With PBE+D3(BJ), we obtain for a neutral vacancy on the Ti sublattice in titanium(IV) sulfide (space group P-3m1) (27-atom cell) an average outward movement of the atoms coordinating the defect site of 0.041 Å and a maximum displacement of a host atom from its unrelaxed position of 0.057 Å.
Calculations on full-Heusler NbFe$_{2}$Al(110) surface (space group Fm-3m) (8.4 Å film) with DFT-r2SCAN (remark: doubtful: it includes the strain energy of another functional's geometry) yield a surface energy σ of 3.02 J/m².
With DFT-PBE, we obtain for Hf-site Zr in TiHfCN (space group P4/mmm) (under +0.5% of biaxial strain in the (001) plane (on the ordered crystal's own axes), 25% Zr) a cell length a of 3.153 Å, a c lattice constant of 4.499 Å, an average distance from the dopant site to its 6 nearest neighbors of 2.249 Å and a ΔV$_{atom}$/V$_{atom}$ of 0.116 %.
Calculations on GaAlS$_{3}$ (space group C2/m) with PET-OMAD-S (machine-learned potential) yield a bulk modulus of 77 GPa.
With PBE+D3(BJ), we obtain for an ultrathin sheet of Zn$_{2}$PBr (space group P3m1) (2 layers) a cleavage energy of 0.33 J/m².
Calculations on CoFe(010) surface (space group P2$_{1}$/m) (12.0 Å film) with DFT-PBE yield a mean NN distance of 2.409 Å, a slab thickness between the outermost nuclei of 10.04 Å and a separation of the closest pair of atoms of 2.375 Å.
With DFT-PBE, we obtain for neutral antisite P on the In sublattice in In$_{4}$P$_{3}$N (space group P-43m) (32-atom cell, from the pure elements) a formation energy of 1.15 eV.
With DFT-PBEsol, we obtain for Zn$_{3}$F$_{2}$Br$_{4}$ (space group I4/mmm) a Hill shear modulus of 15.21 GPa, a VRH Young's modulus of 40.34 GPa, an elastic modulus C$_{11}$ of 57.73 GPa, an elastic modulus C$_{12}$ of 26.41 GPa, an elastic modulus C$_{13}$ of 17.96 GPa and an elastic modulus C$_{33}$ of 118.4 GPa.
With DFT-PBEsol, we obtain for B2 cesium iodide(110) surface (15.9 Å film) a surface energy σ of 0.13 J/m².
With DFT-PBEsol, we obtain for Na$_{8}$Tl$_{2}$Cl$_{7}$FBr$_{2}$ (space group Pm) an average distance from Cl to its 6 nearest neighbors of 2.882 Å and an average distance from F to its 6 nearest neighbors of 2.707 Å.
With DFT (LDA), we obtain for a neutral vacancy on the Ga sublattice (site 2 of 2) in GaAlP$_{2}$ (space group P1) (32-atom cell) (remark: doubtful: the moment doesn't fit the electron count, so bands are partly filled on this k-mesh) a net spin magnetization integrated over the cell of 0.896 Bohr magnetons and a largest atomic spin magnetic moment of 0.132 Bohr magnetons.
With DFT-r2SCAN, we obtain for MoCr$_{2}$Ge$_{6}$(001) surface (space group C222) (13.4 Å film) (remark: doubtful) a surface energy σ of 1.25 J/m².
With DFT-PBEsol, we obtain for the (010) surface of CoAgCu3 (space group Imm2) (3.6 Å film) a surface energy σ of 1.73 J/m².
Calculations on the (10-10) surface of TaN (space group P63/mmc) (5.0 Å film) with SevenNet-0 (machine-learned potential) yield a surface energy σ of 1.36 J/m².
With optB88-vdW, we obtain for a (001) film of Pt2GeSi (about 7 Å thick (on the ordered crystal's own axes)) a density of states within about 0.2 eV of the Fermi energy of 0.363 states/eV per atom.
Calculations on the (10-10) surface of NiFe (space group R-3m) (5.8 Å film) with EAM (force field) yield a surface energy σ of 1.83 J/m².
In the lab, C (Fd-3m) shows a smallest direct gap of 7.4 eV (diamond, single crystal, 300 K, type IIa, optical). Calculations on diamond (carbon) with DFT-PBEsol yield a computed E$_{g}$^dir of 5.536 eV.
Experimentally, CrSb (P63/mmc) has a = 4.11, c = 5.44 Å (NiAs type) and a density of 7.11 g/cm³. Calculations on NiAs-type chromium antimonide with DFT-PBEsol yield a cell length a of 3.946 Å, a c lattice constant of 5.729 Å, a density of 7.469 g/cm^3, a mean NN distance of 2.691 Å and a separation of the closest pair of atoms of 2.691 Å.
With DFT-PBE, we obtain for In$_{3}$AlN$_{4}$(11-20) surface (space group P3m1) (6.9 Å film) a valence band maximum below the vacuum level of 5.44 eV.
With HSE06@PBE, we obtain for tetragonal germania(100) surface (8.9 Å film) an electron affinity χ of 5.87 eV.
With PET-OMAD-S+D3(BJ) (machine-learned potential), we obtain for Bi$_{4}$Sb$_{4}$Se$_{3}$S$_{3}$Te$_{6}$ (space group Pm) a V/N of 27.4 Å³/atom.
Calculations on Mg$_{2}$ZnO$_{3}$(001) surface (space group I4/mmm) (6.3 Å film) with PBE0@PBE yield a valence band maximum below the vacuum level of 6.46 eV.
Calculations on NaAlSSe (space group R3m) with PET-OMAD-S (machine-learned potential) (remark: without LO-TO splitting) yield a highest optical phonon frequency at Γ of 399 cm-1.
When bulk AgInS2 (chalcopyrite, I-42d) is measured, the band gap is 1.9 eV. Calculations on the (110) surface of chalcopyrite AgInS2 (space group I-42d) (6.2 Å film) with HSE06@PBE yield a computed E$_{g}$^dir of 2.508 eV.